Compound & Symmetry & Theory & Electronic part of the relative permittivity (ε$_{el}$) & Frequency of the softest optical mode at the Brillouin-zone center [cm⁻¹] & top of the phonon spectrum at Γ with the LO–TO correction applied [cm⁻¹] \\
\hline
LiAlTiO4 & P212121 & r²SCANh & 3.64 & 143 & 900 \\